Computed values

ordered Cs0.2Rb0.8I in R-3m, No. 166
functional: DFT (r2SCAN)
V/N: 52.2 A^3/atom

V5Sn in Cmmm
functional: DFT (r2SCAN)
V/N: 14.5 A^3/atom